Computed values

* In2NCl, sheet: PW91 IP 5.63 eV
* Ga₄S₂SeTe, two-dimensional structure, +2% in-plane biaxial strain: r2SCAN meta-GGA (remark: doubtful) IP 6.10 eV
* O₂PbSn, two-dimensional structure, uniaxial Δa/a0 = -1.5%, with a the shortest lattice vector: r2SCAN meta-GGA (remark: doubtful) IP 6.04 eV
* GeSb₂SeTe₃, two-dimensional structure, -1.2% in-plane biaxial strain: r2SCAN meta-GGA (remark: doubtful) IP 4.94 eV
* GeSSb₂Te₃, two-dimensional structure, uniaxial Δa/a0 = -1.6%, with a the shortest lattice vector: r2SCAN meta-GGA (remark: doubtful) IP 4.43 eV
* BiSSbTe₂, two-dimensional structure: PBE+SOC (remark: doubtful) IP 5.99 eV
* S₉SeSn₅, two-dimensional structure, +2% in-plane biaxial strain: r2SCAN meta-GGA (remark: doubtful) IP 6.85 eV
* HgSSe₂V, two-dimensional structure, with the lattice vectors of HgPSe₂S: r2SCAN meta-GGA IP 5.58 eV
* palladium ditelluride, two-dimensional structure, -1% in-plane biaxial strain: DFT (PBEsol) IP 5.15 eV
* chromium oxide bromide, two-dimensional structure: DFT (PBEsol) IP 5.14 eV
* SSeSn, two-dimensional structure, +1% in-plane biaxial strain: DFT (PBEsol) (remark: doubtful) IP 6.42 eV
* tin(II) sulfide, two-dimensional structure: DFT-LDA IP 4.60 eV